ZrAl8C7 [R-3m, no. 166] / r²SCAN / 1D u_rms(Zr) at 0 K: 0.035 angstrom / 1D u_rms(Al) at 0 K: 0.045 angstrom / 1D u_rms(C) at 0 K: 0.052 angstrom
C14 CaMg2 / r²SCAN / 1D u_rms(Ca) at 298 K: 0.119 angstrom / 1D u_rms(Mg) at 298 K: 0.121 angstrom